Computed values

r²SCAN+rVV10//rev-vdW-DF2 predicts that the reaction MoH2Cp2* + H* → MoHCp2* + H2* on Mo(111) (remark: this method puts whole depositions too far uphill) has a reaction energy with each species adsorbed separately of -0.57 eV.

rev-vdW-DF2 gives the reaction Ru(C6H6)(chd)* + O* → Ru(C6H6)* + cyclo[CH(O)CH2CH2CHCHCH]* on Ru(0001) (chd: 1,3-cyclohexadiene) (remark: this method puts whole depositions too far uphill) a reaction energy with each species adsorbed separately of -1.41 eV.